Compound	Case	Method	Remark	O 1s XPS binding energy shift (initial-state approximation) referenced to the mean of all O sites in the defect-free film [eV]	Initial-state ΔBE(O 1s) vs. the same atom without the defect [eV]
amorphous InGaZnO4 (cooled at 3 K/ps)	O atom (bonded to 1 In, 2 Ga and 1 Zn; 2.69 Å from the defect) at an O vacancy holding one H (charge +1; as H on metal; the missing O was bonded to 1 In, 1 Ga and 1 Zn; nearest metals In at 1.7 Å, Ga at 2.1 Å, Zn at 2.2 Å, Zn at 2.8 Å and Ga at 3.0 Å)	r2SCAN	not checked against measurements; a learned potential made the glass; without the cell's charged background, about 0.2 eV higher per unit of positive charge; with the core hole its sign may differ	0.54	0.25